beta-silicon nitride [#176], (0001) facet, 5.9 Å film; MACE-MPA-0 (machine-learned potential); specific surface energy: 2.60 J m⁻² [experiment: Si3N4 (phase not stated): mean surface energy = 1.8 J/m² (clean powder surface)]
CsCl-type PdIn, Fe_In, 1 in 16; PBEsol; average DOS within approximately ±0.4 eV of the Fermi level: 0.419 states/eV per atom; DOS spin polarization near EF: -19.01 %; total magnetic moment per cell: 3.237 μB; maximum spin magnetic moment on a single atom: 3.118 μB
alpha-SnO [P4/nmm], sheet, 3 layers; r²SCAN+rVV10; energy of cleavage: 0.53 J m⁻²
ordered Ge0.875Si0.125 [#146], B_Si, 1 in 4; AM05 (remark: doubtful: it includes the strain energy of another functional's geometry); ΔE_sub: 0.65 eV
löllingite (iron diarsenide), P_As, 25% P; PBE; cell parameter a: 5.230 Å; b-axis lattice constant: 5.916 Å; c: 2.853 Å; ⟨dNN⟩ (dopant site, 4-fold coordination): 2.313 Å; ΔV_atom/V_atom: -4.272 %
CaMnZn2 [P4/nmm], (100) surface, 6.1 Å film; PBEsol; average nearest-neighbor distance: 2.612 Å; extent of the slab's atomic coordinates along the surface normal: 4.793 Å; minimum interatomic distance: 2.404 Å
SnSiO4 [P321]; r2SCAN; mh* (harmonic average over directions): 1.547 m_0
Al5P2As3 [R3m], (11-20) surface, 8.0 Å film; PBE; VBM depth below vacuum: 5.50 eV
NiCu [#12], (110) facet, 7.2 Å film; MEAM (force field); specific surface energy: 1.76 J m⁻²
4H-elemental silver [#194], Ag_i×, 36-atom cell; SCC-DFTB (tight binding); average DOS within approximately ±0.4 eV of the Fermi level: 0.314 states/eV per atom
sodium bismuth sulfide (NaBiS2) [#166], (11-20) facet, 8.1 Å film; PET-OMat-S (machine-learned potential); specific surface energy: 0.34 J m⁻²
BaSnS2, (010) film, about 12 Å thick, with Pb for the outermost Ba; HSE06@PBE; computed energy gap: 2.39 eV
fluorite-type strontium fluoride, H_i×, 24-atom cell; r2SCAN; largest host-atom relaxation distance: 0.017 Å
ordered Ta0.25Nb0.75Ru, (010)-cut slab, about 12 Å thick (on the ordered crystal's own axes), with W for the outermost Nb; PBEsol; work function: 4.85 eV
ordered SnS1.5Se0.5 [#8], Cl_S (site 5 of 6), 8.33% Cl; rev-vdW-DF2; computed widest DOS gap near the Fermi level EF: 0.736 eV; computed energy separation between the highest filled and lowest empty states: 0.000 eV
Ca2Pd3Ge [#166], V_Ca×, 24-atom cell; PBEsol; average DOS within approximately ±0.4 eV of the Fermi level: 0.340 states/eV per atom